Simulation summary

Compound, System, Theory, Remark, Change in band position relative to the Fermi level in cation plane 7 on introducing the defect [eV], Change in band position relative to the Fermi level in cation plane 8 on introducing the defect [eV]
"TiN/Al0.67Sc0.33N/TiN stack in short circuit ((0001)-oriented wurtzite film, Ti-terminated (111) electrodes)", "8 cation planes thick, ordered alloy with zigzag chains of the rarer cation, rock-salt TiN strained to fit the film, abrupt single-domain model, polarized from bottom to top, with one added N atom in the layer of cation plane 7 from the bottom, one per 55 Å², neutral cell, planes counted from the interface that the polarization points away from", r2SCAN+rVV10, not checked against measurements; the electrode is strained by up to 5.6%; the defect may be spread over several sites, -0.54, -0.48
wurtzite AlN(0001) capacitor with shorted RuAl(110) electrodes, "8 cation planes thick, CsCl-type RuAl strained to fit the film, abrupt single-domain model, polarized from bottom to top, with one N vacancy in the outermost layer at the top interface, one per 83 Å², neutral cell, planes counted from the interface that the polarization points away from", r2SCAN+rVV10, not checked against measurements; the electrode is strained by up to 6.2%; an electrode reconstructed, -0.37, -0.16
RhAl(110)/Pca2_1-ZrO2(001)/RhAl(110) heterostructure under short-circuit boundary conditions, "8 cation planes thick, CsCl-type RhAl strained to fit the film, abrupt single-domain model, polarization counted from cubic fluorite, polarized from bottom to top, with one O moved from the film's outermost layer into the electrode at the bottom interface, one per 80 Å², neutral cell, planes counted from the interface that the polarization points away from", r2SCAN+rVV10, not checked against measurements; the moved atom left the layer that it was put in, -0.03, 0.00
a shorted capacitor of polar (Pca21) Hf0.5Zr0.5O2 (001) between W(110) electrodes, "8 cation planes thick, ordered alloy, bcc W strained to fit the film, abrupt single-domain model, polarization counted from cubic fluorite, polarized from bottom to top, with one added O atom between cation planes 7 and 8 from the bottom, one per 79 Å², neutral cell, planes counted from the interface that the polarization points away from", r2SCAN+rVV10, not checked against measurements, 0.15, -0.17
wurtzite-structured Al0.67Sc0.33N(0001) thin film with ruthenium (0001) top and bottom electrodes shorted together, "8 cation planes thick, ordered alloy with zigzag chains of the rarer cation, hcp Ru strained to fit the film, abrupt single-domain model, polarized from bottom to top, with one N moved from the film's outermost layer into the electrode at the top interface, one per 83 Å², neutral cell, planes counted from the interface that the polarization points away from", r2SCAN+rVV10, not checked against measurements, -0.27, -0.27